r2SCAN+rVV10 predicts that cubic SrTaO$_{3}$ has a formation energy from the elements of -3.2 eV/atom. r2SCAN gives NaHf$_{3}$N$_{4}$ (Cmmm) a formation energy from the elements of -1.7 eV/atom. r2SCAN predicts that kyawthuite (bismuth antimonate) has a formation energy from the elements of -1.5 eV/atom. r2SCAN predicts that Ba$_{8}$Sr$_{8}$Ga$_{16}$O$_{39}$(O$_{2}$) (P1) (spin polarization neglected) has a formation energy from the elements of -2.5 eV/atom. HSEsol predicts that Zn$_{8}$Ge$_{8}$Sb$_{15}$Se (C2) has a formation energy from the elements of 0.0 eV/atom. r2SCAN+rVV10 predicts that Mg2GaSbN4 (Pc) has a formation energy from the elements of -0.6 eV/atom. HSE06 gives KNdTe$_{4}$ (P4/nbm) a formation energy from the elements of -1.1 eV/atom. r2SCAN gives HfSiAs (P4/nmm) a formation energy from the elements of -0.7 eV/atom. r2SCAN+U predicts that Sr$_{8}$Y$_{3}$Cu$_{8}$ScNb$_{4}$O$_{32}$ (P1) has a formation energy from the elements of -2.7 eV/atom. r2SCAN+rVV10 gives Ca$_{3}$Cu$_{6}$Sn$_{5}$ (Immm) a formation energy from the elements of -0.4 eV/atom. r2SCAN gives NiGa$_{2}$Se$_{4}$ (C2) a formation energy from the elements of -0.6 eV/atom. r2SCANh gives Mg$_{16}$Zn$_{16}$TeS$_{31}$ (Imm2) a formation energy from the elements of -1.3 eV/atom. r2SCAN+rVV10 gives ZrTa$_{2}$C$_{2}$ (Immm) a formation energy from the elements of -0.8 eV/atom. r2SCAN predicts that D0a NbPt$_{3}$ has a formation energy from the elements of -0.7 eV/atom. HSE06 gives SrYSi$_{4}$N$_{7}$ (P6$_{3}$mc) a formation energy from the elements of -1.3 eV/atom. r2SCAN+rVV10 gives LaPt$_{2}$Si$_{2}$ (P4/nmm) a formation energy from the elements of -1.2 eV/atom.